Task: estimate the r2SCAN result for orthorhombic Ca2GaRu2 [Immm, No. 71].
Answer: reflectivity (450 nm) 50 %, reflectivity (550 nm) 54 %, reflectivity (633 nm) 52 % and reflectivity (650 nm) 52 %

Q: What does r2SCAN give for tetragonal AuFe4 [I4/m, No. 87]?
A: The reflectivity (450 nm) is 53 %, the reflectivity (550 nm) is 55 %, the reflectivity (633 nm) is 61 % and the reflectivity (650 nm) is 62 %.

Q: What does r2SCAN give for HoCu2Si2 [I4/mmm]?
A: The reflectivity (450 nm) is 48 %, the reflectivity (550 nm) is 46 %, the reflectivity (633 nm) is 54 % and the reflectivity (650 nm) is 54 %.

Task: estimate the r2SCAN result for tetragonal Co4Ge6Ti [I-42m, No. 121].
Answer: reflectivity (450 nm) 48 %, reflectivity (550 nm) 47 %, reflectivity (633 nm) 49 % and reflectivity (650 nm) 49 %

Q: What does r2SCAN give for tetragonal AgGa2In2Mg5 [P4/mbm, No. 127]?
A: The reflectivity (450 nm) is 75 %, the reflectivity (550 nm) is 82 %, the reflectivity (633 nm) is 82 % and the reflectivity (650 nm) is 82 %.

Q: What does r2SCAN give for tetragonal La4Mg3 [I4/mmm, No. 139]?
A: The reflectivity (450 nm) is 68 %, the reflectivity (550 nm) is 69 %, the reflectivity (633 nm) is 70 % and the reflectivity (650 nm) is 69 %.

Q: What does r2SCAN give for tetragonal Al2CoCrIr2Zr2 [P-4m2, No. 115]?
A: The reflectivity (450 nm) is 48 %, the reflectivity (550 nm) is 46 %, the reflectivity (633 nm) is 46 % and the reflectivity (650 nm) is 46 %.

Task: estimate the r2SCAN result for tetragonal Hf5Sb2Sn [I4/mcm, No. 140].
Answer: reflectivity (450 nm) 43 %, reflectivity (550 nm) 46 %, reflectivity (633 nm) 50 % and reflectivity (650 nm) 50 %

Q: What does r2SCAN give for rhombohedral Au4P10Sn [R3m, No. 160]?
A: The reflectivity (450 nm) is 45 %, the reflectivity (550 nm) is 46 %, the reflectivity (633 nm) is 43 % and the reflectivity (650 nm) is 41 %.

Q: What does r2SCAN give for Fe3GaN [R-3m]?
A: The reflectivity (450 nm) is 44 %, the reflectivity (550 nm) is 44 %, the reflectivity (633 nm) is 48 % and the reflectivity (650 nm) is 49 %.

Task: estimate the r2SCAN result for monoclinic CuGa8Pd2 [C2/m, No. 12].
Answer: reflectivity (450 nm) 70 %, reflectivity (550 nm) 69 %, reflectivity (633 nm) 70 % and reflectivity (650 nm) 69 %

Q: What does r2SCAN give for tetragonal AuHLa [P4/nmm, No. 129]?
A: The reflectivity (450 nm) is 37 %, the reflectivity (550 nm) is 30 %, the reflectivity (633 nm) is 40 % and the reflectivity (650 nm) is 42 %.

Task: estimate the r2SCAN result for tetragonal AgCaIn5 [P4/mmm, No. 123].
Answer: reflectivity (450 nm) 70 %, reflectivity (550 nm) 75 %, reflectivity (633 nm) 78 % and reflectivity (650 nm) 78 %

Task: estimate the r2SCAN result for tetragonal NiPd3Sn4Sr2 [P-4m2, No. 115].
Answer: reflectivity (450 nm) 49 %, reflectivity (550 nm) 59 %, reflectivity (633 nm) 65 % and reflectivity (650 nm) 66 %

Q: What does r2SCAN give for Nb2Ir2Au [P4/mbm]?
A: The reflectivity (450 nm) is 53 %, the reflectivity (550 nm) is 53 %, the reflectivity (633 nm) is 52 % and the reflectivity (650 nm) is 52 %.

Q: What does r2SCAN give for Sc5HfGa6 [Immm]?
A: The reflectivity (450 nm) is 56 %, the reflectivity (550 nm) is 58 %, the reflectivity (633 nm) is 60 % and the reflectivity (650 nm) is 60 %.

Task: estimate the r2SCAN result for orthorhombic Ag3Ca2 [Cmce, No. 64].
Answer: reflectivity (450 nm) 71 %, reflectivity (550 nm) 77 %, reflectivity (633 nm) 78 % and reflectivity (650 nm) 78 %

Q: What does r2SCAN give for monoclinic N6NbTi5 [C2/m, No. 12]?
A: The reflectivity (450 nm) is 46 %, the reflectivity (550 nm) is 80 %, the reflectivity (633 nm) is 88 % and the reflectivity (650 nm) is 89 %.

Q: What does r2SCAN give for Sr3Ag7Al2 [R-3m]?
A: The reflectivity (450 nm) is 68 %, the reflectivity (550 nm) is 73 %, the reflectivity (633 nm) is 77 % and the reflectivity (650 nm) is 77 %.

Task: estimate the r2SCAN result for B2 ScAg [Pm-3m].
Answer: reflectivity (450 nm) 38 %, reflectivity (550 nm) 31 %, reflectivity (633 nm) 42 % and reflectivity (650 nm) 46 %

Task: estimate the r2SCAN result for orthorhombic Mg2Pd8Sb [Immm, No. 71].
Answer: reflectivity (450 nm) 52 %, reflectivity (550 nm) 57 %, reflectivity (633 nm) 62 % and reflectivity (650 nm) 62 %

Q: What does r2SCAN give for tetragonal B2GaMg2Pt5 [P4/mbm, No. 127]?
A: The reflectivity (450 nm) is 52 %, the reflectivity (550 nm) is 56 %, the reflectivity (633 nm) is 54 % and the reflectivity (650 nm) is 54 %.

Task: estimate the r2SCAN result for tetragonal GePd3Sb4Sr2 [P-4m2, No. 115].
Answer: reflectivity (450 nm) 45 %, reflectivity (550 nm) 44 %, reflectivity (633 nm) 46 % and reflectivity (650 nm) 46 %

Task: estimate the r2SCAN result for tetragonal IrSn3Y [I4mm, No. 107].
Answer: reflectivity (450 nm) 57 %, reflectivity (550 nm) 57 %, reflectivity (633 nm) 58 % and reflectivity (650 nm) 59 %